r²SCAN, against HSE06's band edges gives B on Si's site in LaGaSi5N8 in Cm a donor level below the CBM of 2.21 eV, an acceptor ionization energy of 2.02 eV and a deepest defect transition level, from the nearer of the VBM and CBM of 2.02 eV.

HSE06 predicts that MgIn<sub>14</sub>TcO<sub>24</sub> in P1 has a calculated smallest direct gap of 2.22 eV.

r2SCAN predicts that TaV4W17SnAs in I4mm (remark: the magnetic order is undecided) has a largest local moment of 0.32 μ_B, a saturation magnetisation μ_0M_s of 0.01 T, an abs((N_↑ − N_↓)/(N_↑ + N_↓)) at E<sub>F</sub> of 3 % and a min(E<sub>non</sub>-FM) − E<sub>FM</sub> of 0.0 meV per magnetic atom.

r2SCAN predicts that InAlF<sub>4</sub> (100) in C2/c (remark: may be polar) has a surface energy per unit area of 1.7 J/m².

HSE06 gives Zr<sub>31</sub>RuO<sub>64</sub> in P-42m a calculated SOC-corrected band gap of 3.41 eV.

r2SCAN gives C in an interstitial position (C<sub>i</sub>) in Ti<sub>5</sub>TaPd<sub>8</sub> in Pmmm a C binding energy (one added atom) of 2.00 eV, an effective volume of one added carbon atom of 5.1 Å3 and a C-induced change in net cell magnetic moment (one atom added) of 0.00 μ_B.

r2SCAN gives YHf<sub>2</sub>Zr<sub>10</sub>C<sub>8</sub>O<sub>8</sub> in C2/m a ΔE vs. competing phases of 107 meV/atom and a cohesive energy of 7.53 eV per atom.

r2SCAN gives Pd2AlO6 in Pbcn a mass density of 6.28 g/cc, a ΔE vs. competing phases of 80 meV/atom, a cohesive energy of 4.34 eV per atom and a DOS at E<sub>F</sub> of 0.26 per eV per atom.

r2SCAN predicts that Li2Sr3Y2Mg11N12 in C2/m has a B<sub>0</sub> of 113 GPa.

HSE06 gives LiLa2TaO6 in P21/c a calculated smallest direct gap of 5.64 eV.

r2SCAN gives Zr<sub>6</sub>Sn<sub>2</sub>C in Fm-3m an E<sub>form</sub> of -0.5 eV per atom.

r2SCAN predicts that H in an interstitial position (H<sub>i</sub>) in CoNiBe<sub>2</sub> in Fm-3m has a H-induced change in net cell magnetic moment (one atom added) of 0.00 μ_B.